DFT results

compound & space group & case & functional & remark & binding energy of one added P atom [eV] \\
\hline
platinum germanide Pt$_{2}$Ge$_{3}$ & Pnma, No. 62 & P interstitial defect (P$_{i}$) & r²SCAN & with the framework broken & -1.63 \\